First-principles data

GeSb2Se2Te2 [Imm2] / PBEsol / lattice constant a 5.801 Å / b lattice parameter 5.882 Å / c-axis lattice parameter 11.71 Å / ρ 6.059 g/cm3 / mean distance to the closest neighbouring atom 2.715 Å
FeY2O4 [Pbca] / PBE+U / lattice constant a 5.559 Å / b lattice parameter 5.827 Å / c-axis lattice parameter 11.46 Å